First-principles data

At the r²SCAN level, a Zn atom (bonded to 4 O; 3.70 Å from the defect) at an O vacancy with one H 3.6 Å away (charge -1; as H on metal; the missing O was bonded to 4 Zn; the metals nearest to the vacant site are Zn at 1.6 Å, In at 1.6 Å, Zn at 1.9 Å, Zn at 3.3 Å and Zn at 3.5 Å) in a-InGaZnO (In:Ga:Zn = 1:3:6) (remark: such values missed their lab check; a learned potential made the glass; metals trap two of the electrons, and in HSE06 such forms are almost never as stable as charge +1) shows a nuclear quadrupole coupling constant C_Q of ⁶⁷Zn of 18.0 MHz and an asymmetry ηQ of the quadrupole coupling tensor of 0.62.

At the HISS level, Ga on P's site in zinc-blende GaP (F-43m) (net spin 2 μB at charge 0 and 1 μB at charge -1) (remark: the spin is unsure; such values missed their lab check) shows a vertical emission energy for radiative capture of an electron by the defect in charge state 0 of 1.19 eV, an E_opt (vertical), electron photoionization to the conduction band from charge -1 of 1.82 eV, an Eem for hole capture at q = -1 (vertical, if radiative) of 0.72 eV and a vertical absorption energy for exciting a valence band electron to the defect at charge 0 of 1.35 eV.

At the HSE06 ΔSCF on r2SCAN+rVV10 geometries level, a surface Hf atom (bonded to 4 O, and to O and C of the adsorbate; 0.7 Å below the adsorbate-free surface's top heavy atom) beside reacted AlMe2(OiPr) (split into C4H10AlO (on Hf and O) and CH3 (on Hf)) on clean monoclinic HfO2(001) slab (adsorbed at an areal density of 0.95/nm²) (remark: its lab check passed, but had no case like this; the surface is metastable, as it has a lower form; other products may be lower; less sure for a transition metal in a compound) shows an EB(Hf 4f7/2) − EB(substrate Hf 4f7/2) of 0.04 eV.

At the r²SCAN level, an O atom (bonded to 3 In; 2.79 Å from the defect) at an O vacancy (charge +2; the missing O was bonded to 4 In; nearest metals In at 2.0 Å, In at 2.6 Å, In at 2.6 Å, In at 2.7 Å and In at 3.6 Å) in a-InGaZnO (In:Ga:Zn = 4:1:1) (remark: such values missed their lab check; a learned potential made the glass; includes a lasting rearrangement of the glass) shows a ¹⁷O NMR quadrupolar coupling parameter C_Q of 4.61 MHz and an asymmetry ηQ of the quadrupole coupling tensor of 0.44.

At the detailed balance with unit sticking on optB88-vdW//rev-vdW-DF2 level, Al(N(CH3)2)2(Me-amd) adsorbed on Al-terminated RuAl(100) (Me-amd: N,N'-dimethylacetamidinate) (remark: the same calculation in rev-vdW-DF2 missed its lab check on binding energies) shows a common logarithm of the desorption rate coefficient k_des in s⁻¹ at 300 °C of -1.9 and a common logarithm of the desorption rate coefficient k_des in s⁻¹ at 400 °C of 1.9.

According to DD-PBE0 on HSE06 geometries, the S_N–S_N complex in wurtzite aluminum nitride (charge -1, spin 1/2, about Cs symmetry, nucleus: N with 4 Al at 1.83 to 1.89 Å, 1.89 Å from the atom with the most spin, mean of 2 alike) has an a_iso(¹⁴N) of 39.2 MHz, a nitrogen-14 anisotropic hyperfine parameter (A∥ − a)/2 of 2.01 MHz, a quadrupolar coupling constant CQ for nitrogen-14 of -0.55 MHz and a Voronoi spin population of the atom of 0.056 electrons.

According to HSE06-D3(BJ)//r2SCAN+rVV10, the etch step F2(g) → F (on a further Ge) + F (on the site's own Ge), with none of the surface's bonds parted, though Si-Ge is stretched to 2.9 Å (the first reaction of F2 near the Ge-Si dimer bond of (*Ge)2(*SiF)GeF) on 2×1-reconstructed Si0.5Ge0.5(100) surface, one F per dimer atom (A = 1.22 nm² per surface cell) (remark: not checked against measurements; a structure isn't fully relaxed; its electronic state is in doubt; one random arrangement of the alloy) has a reaction energy with the separated reactants as the zero of energy of -3.52 eV.

At the ωB97M-V/C-PCM//B3LYP-D4 level, the hydrolytic cleavage of the Si-O bond in aqueous Si(CH3)(OH)2-OSiH3 (a cluster representing a low-k OSG dielectric) (1 additional explicit water molecule(s), neat water, direct mechanism without adduct) (remark: this method missed its lab check; the change with temperature is unreliable) shows a common logarithm of the transition-state theory (TST) rate per bond per second in pure water at 80 °C of -7.9 and a common logarithm of the transition-state theory (TST) rate per bond per second in pure water at 160 °C of -5.6.

According to r2SCAN on r2SCAN+rVV10 geometries, a surface O atom (bonded to 2 La, and to Al of the adsorbate; accepting an H bond from O; 0.4 Å below the adsorbate-free surface's top heavy atom) beside the adsorbed product of the step O-H* + O-AlMe2* → (O)2AlMe* + CH4 (earlier: AlMe3 monomer binds at O-H and loses Me as CH4) on hexagonal La2O3(0001) hydroxylated to 10.0 OH groups/nm² (adsorbed at an areal density of 0.83/nm²) (remark: one of several forms of this termination; the surface is metastable, as it has a lower form; the product may have lower forms; a little less sure, as it converged slowly) has a Bader charge on core-ionised O, counting the hole's positive charge of -0.89 e.

At the r2SCAN ΔSCF on r2SCAN+rVV10 geometries level, a C atom (bonded to O and 2 C; one of 2 alike) of intact adsorbed acetylacetone (enol) on hydroxylated α-Al2O3(1-102) surface with 4.1 terminal and 4.1 bridging OH groups per nm² (adsorbed at an areal density of 0.82/nm²) (remark: at best metastable, as a reacted form is lower; less sure, as electrons probably drifted into a level that the hole pulls down) shows a C 1s BE (vs. E_vac of the adsorbate-free surface, one-point calibration to experiment) of 292.52 eV.

According to r2SCAN ΔSCF on HSE06 geometries, an O atom (bonded to 2 Si at 1.64 to 1.65 Å with an angle of 163°; 3.8 Å from the defect's centre; 2.4 Å into the amorphous SiO2 from the other interface) at interstitial H (charge +1; 5.4 Å into the amorphous SiO2 from the interface) in a stack of SiO2/Si(001) (model 2) (remark: atoms' shifts narrowly missed their lab check; one small model of the interface) has an O 1s core-level shift with respect to the mean binding energy in the interior of a-SiO2 without the defect of 0.74 eV.

At the HSE06 on r2SCAN geometries level, beryllium-doped Si3Ge (P-4m2) containing 7.5×10²⁰ cm⁻³ of substitutional Be_Si (2.08% of that sublattice) (chemically ordered alloy, neutral supercell dopants, site coordinated by 2 Si + 2 Ge, host r2SCAN lattice constants, mm2 site symmetry, SOC neglected) (remark: not checked against measurements; another form is close in energy, and other methods may prefer it) shows a ΔEV on doping (host-core aligned) of 0.245 eV, a spectral weight retained by the valence band edge of 95 %, a Be-projected weight of the valence-band edge of 3.3 %, a change in CBM energy due to doping, with the host atom cores as reference of 0.099 eV, an unfolded weight at the conduction band edge Ec of 99 % and a Be share of the CB edge of 0.8 %.

At the r2SCAN molecular dynamics level, the recoil ejection of CuH from the surface of copper (111) (clean starting surface, added hydrogen coverage 13.7 nm⁻²) (whole CuH group kicked away from the surface along its normal, ligands shared with neighbours included, 9 Cu-Cu, 2 Cu-H and 2 H-Cu surface bonds, Cu 0.79 Å below the topmost atom, 0.66 nm² slab cell at 0 K, single trajectory, 5.716 eV recoil, fragment = kicked atoms and clinging ligands, less whatever has broken away) shows an elevation gain of the departing fragment at 132.57 fs of 3.50 Å and an elevation gain of the departing fragment at 180.97 fs of 4.01 Å.

According to HSE, Mo-substitutional Bi in freestanding ML 2H-MoSe2 (remark: such values missed their lab check) has a (0/+) defect level above the top of the valence band of 0.25 eV, a donor ionization energy (0/+) of 1.72 eV, an ε(+1/0) vs. vacuum of -5.47 eV, an acceptor ionization energy (-/0) of 1.05 eV, a (-/0) defect level below the bottom of the conduction band of 0.93 eV and an ε(0/-1) vs. vacuum of -4.68 eV.

According to r²SCAN, an H that isn't a hydroxyl's at an O vacancy holding one H (charge 0; with one electron trapped on metals) in a-InGaZnO (In:Ga:Zn = 1:3:2) (remark: not checked against measurements; a learned potential made the glass; such forms are almost never the stable ones; some sites may ionize in a larger cell; some sites have a separate and much higher structure than the next lower charge's) has a ¹H isotropic hyperfine coupling a_iso averaged over 23 sites of 66 MHz, an isotropic part of the hydrogen-1 hyperfine tensor (lowest of 23 sites) of 1.0 MHz, a highest ¹H isotropic hyperfine coupling A_iso among 23 sites of 234 MHz, a 1σ width of the distribution of ¹H isotropic hyperfine couplings over 23 sites of 70 MHz and a ⟨A_iso⟩ for ¹H over the 6 sites bonded to 2 Ga of 44 MHz.

At the PBEsol ΔSCF on HSE06 geometries level, a Si atom (bonded to 3 O at 1.58 to 1.68 Å and 1 Si at 2.33 Å; 1.4 Å from the defect's centre; 1.6 Å into the amorphous SiO2 from the interface) at an O vacancy (charge 0; 2.0 Å into the amorphous SiO2 from the interface) in a stack of SiO2 on (11-20) 4H-SiC (remark: atoms' shifts narrowly missed their lab check; one small model of the interface; the frozen core made Si's shifts 12% too large in test molecules; includes this model's interface dipole) shows a ΔEB(Si 2p) relative to the mean EB inside the 4H-SiC without the defect of 1.11 eV, a Si 2p ΔBE (initial-state part, ref. mean BE inside 4H-SiC without the defect) of 0.45 eV and a core-hole relaxation contribution to the Si 2p chemical shift vs. the defect-free 4H-SiC interior average of 0.66 eV.

According to optB88-vdW//rev-vdW-DF2, AlClI(ads) → AlCl(ads) + I(ads) on Al-terminated D023-ZrAl3(110) (remark: this method puts whole depositions too far uphill) has a reaction energy E_rxn, non-interacting separate adsorbates of 0.05 eV.

At the LAK on r2SCAN geometries level, an O atom (bonded to 3 In at 2.14 to 2.17 Å) in am-In2O3 (pristine, quenched model 5) (remark: such values missed their lab check; a learned potential made the glass; the sign means little, as η is near 1) shows a ¹⁷O NMR quadrupolar coupling parameter C_Q of -4.39 MHz.

At the r²SCAN level, Mn on Au's site in AuAl2 (Fm-3m) (rich limits set by the pure elements or spontaneous vacancies, ignoring other compounds) (remark: not checked against measurements) shows a defect formation energy of dissolved Mn, Au-rich chemical potentials, bulk Mn reference of 2.02 eV and a defect formation energy of dissolved Mn, Al-rich chemical potentials, bulk Mn reference of 0.57 eV.

At the r2SCAN+rVV10 level, a shorted capacitor of polar (Pca21) Hf0.5Zr0.5O2 (001) between Si-ended CoSi2(001) electrodes (8 cation planes thick, ordered alloy, fluorite-type CoSi2 strained to fit the film, abrupt single-domain model, polarization counted from cubic fluorite, with 1 O added for each outermost cation at its top interface) (remark: not checked against measurements; the electrode is strained by up to 5.1%; an electrode reconstructed) shows a Δ[(φn,top + φn,bottom)/2] between polarization states (up − down) of -0.14 eV, a ΔE (Pup state minus P_down state) of -0.11 J/m2 and a top-contact voltage for zero energy difference between opposite polarizations, to linear order of 0.10 V.

According to HSE06 on r2SCAN+rVV10 geometries, (Sr,Ta)-codoped HfO2 in the non-polar Pbcn phase, with Sr on 6.25% and Ta on 12.5% of cation sites (unstressed, disorder represented by a single Hf26Ta4Sr2O64 quasirandom cell) (remark: not checked against measurements) has a relative energy (polar Pca2_1 phase = 0) of -29.6 meV per formula unit.

At the r2SCAN with half a core hole level, an O atom (neighbours Ga at 2.04 Å (which has 5 O), In at 2.14 Å (5 O), In at 2.26 Å (6 O), In at 2.26 Å (5 O); 2.24 Å from the defect) at an O vacancy (charge +2; the missing O was bonded to 3 In and 1 Ga; nearest metals In at 2.3 Å, In at 2.3 Å, Ga at 2.5 Å, In at 2.9 Å and Ga at 3.6 Å) in In-Ga-O in the amorphous phase (In:Ga at. ratio 1:2) (convolved with a 1 eV broadening function, energies calibrated on the observed peak of ZnO) (remark: not checked against measurements; a learned potential made the glass; includes a lasting rearrangement of the glass) shows an O K-edge absorption intensity at the top of peak 1 of 3 (as a cross section) of 1.48 Mb, a σ_peak (O K-edge, 2nd of 3 peaks) of 0.82 Mb and an O K-edge NEXAFS cross section at the 3rd of 3 maxima of 0.46 Mb.

At the HSE level, the H_i–Ta_Hf complex in ordered Hf0.5Zr0.5O2 (No. 7) (N↑ − N↓ equivalent to 0 μB at q = +2 and 1 μB at q = +1) (remark: one charge is never the lowest (negative U); the pair isn't bound at some charges) shows a ΔQ in the one-dimensional configuration coordinate diagram (+2/+1) of 1.62 amu^½ Å and a largest atomic displacement between the +2 and +1 charge states of 0.11 Å.

According to ωB97X-D3(BJ), the reactant-side complex (gas-phase ligand exchange, PtCl2(CO)2 + In(CH3)3 → Pt(CH3)Cl(CO)2 + In(CH3)2Cl) (spin multiplicity 1) has an entropy with respect to the infinitely separated reactants (298 K, 1 bar) of -178.2 J/(mol K) and a Hirshfeld group charge Q of the atoms originating from the first reactant of 0.25 e.